According to DD-RSH-CAM, an O-site vacancy (VO) in Bi2Ba2O5 (No. 14) (4e site (0.31, 0.73, 0.96)) (remark: further charges may be stable) has a (2+/0) CTL above the VBM of 2.52 eV and a (2+/0) CTL below the CBM of 1.31 eV.

At the r2SCAN with HSE06 band edges level, a Ga-on-N antisite (GaN) in GaLa2N3 (No. 15) (4e site (0, 0.99, 0.25)) (remark: further charges may be stable) shows a (4+/2+) CTL above the VBM of 1.43 eV, a (4+/2+) CTL below the CBM of 1.20 eV, a (2+/1+) CTL above the VBM of 1.43 eV, a (2+/1+) CTL below the CBM of 1.19 eV, a (1+/0) CTL above the VBM of 1.47 eV and a (1+/0) CTL below the CBM of 1.16 eV.

According to r2SCAN with HSE06 band edges, Ti-site Al (AlTi) in TiHf3O8 (No. 2) has a (0/1-) CTL above the VBM of 1.04 eV and a (0/1-) CTL below the CBM of 3.54 eV.

According to r2SCAN+rVV10 with HSE06 band edges, a Te-site vacancy (VTe) in CdMgTe2 (No. 115) (remark: further charges may be stable) has a (2+/0) CTL above the VBM of 1.05 eV, a (2+/0) CTL below the CBM of 1.32 eV, a (0/2-) CTL above the VBM of 2.16 eV and a (0/2-) CTL below the CBM of 0.21 eV.

According to r2SCAN with HSE06 band edges, the C self-interstitial (C_i) in 4H-SiC has a (1-/2-) CTL above the VBM of 2.84 eV and a (1-/2-) CTL below the CBM of 0.30 eV.

According to hybrid DFT (HSE06), the F self-interstitial (F_i) in double perovskite ScNaCs2F6 has a (1+/0) CTL above the VBM of 1.08 eV, a (1+/0) CTL below the CBM of 8.36 eV, a (0/1-) CTL above the VBM of 2.77 eV and a (0/1-) CTL below the CBM of 6.67 eV.

According to hybrid DFT (HSE06), Ca-site La (LaCa) in okayamalite (Ca2SiB2O7) has a (1+/1-) CTL above the VBM of 6.15 eV, a (1+/1-) CTL below the CBM of 1.58 eV, a (1-/3-) CTL above the VBM of 6.86 eV and a (1-/3-) CTL below the CBM of 0.86 eV.

At the r2SCAN with HSE06 band edges level, a Bi-site vacancy (VBi) in Al5Bi3O12 (No. 230) (remark: further charges may be stable) shows a (2-/3-) CTL above the VBM of 0.93 eV and a (2-/3-) CTL below the CBM of 3.44 eV.